Calculated properties

CaMoO3 (P21/m); r2SCAN+rVV10; computed band gap 0.24 eV
Fe7Ni2Al (P4/mmm); r²SCAN; volume 11.7 Å³ per atom
ScNi2Si2 (I4/mmm); r²SCAN; volume 13.7 Å³ per atom
TlFeO(CO3) (P21212); r2SCAN+U; largest atomic moment 4.00 μB; magnetisation 0.00 T; lead of parallel spins over the best other order -132.8 meV per magnetic atom
Mn3Cu3GaGe (Amm2); r²SCAN; shear modulus 42 GPa; Young's modulus 110 GPa
HfW2O6 (P-31m); r²SCAN; net moment 0.00 μB per atom
Ag4WO5 (P4212); r²SCAN; energy of formation -1.03 eV per atom
La2HfTcO7 (C2221); r²SCAN; net moment 0.00 μB per atom
TiTa3N6 (F222); r²SCAN; computed band gap 0.00 eV
Ba3Si(BF4)4F6 (P1), (1-10) facet; r²SCAN; surface energy 0.24 J/m²
YCrNbO6 (P4/nmm); r2SCAN+U; energy of formation -2.73 eV per atom
CrGa4Ge (I4/mcm); r²SCAN; largest atomic moment 2.59 μB; magnetisation 0.00 T; size of the spin polarisation at Fermi level 0.00 %; lead of parallel spins over the best other order -50 meV per magnetic atom
Sr2ZnI6 (P-1); r2SCAN+rVV10; density 4.52 g/cm³; energy above competing phases 24 meV/atom; cohesive energy 3.08 eV/atom
LiVO2 (I41/amd); r2SCAN+U; net moment 0.00 μB per atom
Sc2WTe5 (P1); r2SCAN+rVV10; volume 28.5 Å³ per atom
B2 TiTc, (310) facet; r²SCAN; surface energy 2.82 J/m²
U2Co2Al (Immm); r²SCAN; bulk modulus 116 GPa
InVO4 (I41/amd); r²SCAN; net moment 0.00 μB per atom
CaMn2Co5 (R3m); r²SCAN (remark: the magnetic order is undecided); net moment 0.00 μB per atom
CrNbVO6 (P-421m); r2SCAN+U; net moment 0.44 μB per atom
Li3MnSiO4(O2) (P21/m); HSE06; computed band gap 2.29 eV
SrMn2PtTe6 (Pm); r²SCAN (remark: the magnetic order is undecided); net moment 0.23 μB per atom
BaMnSc2S5 (Cmc21); r²SCAN; largest atomic moment 4.27 μB; magnetisation 0.00 T; lead of parallel spins over the best other order -15 meV per magnetic atom
BaAg2MnO6 (P-1); r²SCAN; volume 14.5 Å³ per atom